With r²SCAN+rVV10, we obtain for a top Mg atom (originally bonded to 5 Cl) carrying 1 dmae (the surface has 1 Cl fewer; dmae = 2-dimethylaminoethoxide) on (10-14) facet of MgCl2 (A = 1.56 nm² per surface cell) a Bader charge of the Mg atom of 1.74 e, a total Bader charge of the ligands of -0.88 e, an outward displacement of the Mg atom of 0.28 Å, a length of the Mg atom's shortest bond to the surface of 2.43 Å and a number of the Mg atom's remaining bonds to the surface of 4.

Calculations on a top Mg atom (originally bonded to 5 F) carrying 1 PEt3 on (110) facet of MgF2 (A = 1.58 nm² per surface cell) with r²SCAN+rVV10 yield a Bader charge of the Mg atom of 1.77 e, a total Bader charge of the ligands of 0.08 e, an outward displacement of the Mg atom of 0.14 Å, a length of the Mg atom's shortest bond to the surface of 2.00 Å and a number of the Mg atom's remaining bonds to the surface of 5.